tetragonal NiSi$_5$P$_4$ (I-4) was studied in r2SCAN+rVV10, where its volume per atom equals 17.7 A^3/atom.
Within r2SCAN+rVV10, orthorhombic Li$_3$Ba$_3$Lu$_2$ScO$_9$ (C222$_1$) is found to have a volume per atom of 13.6 A^3/atom.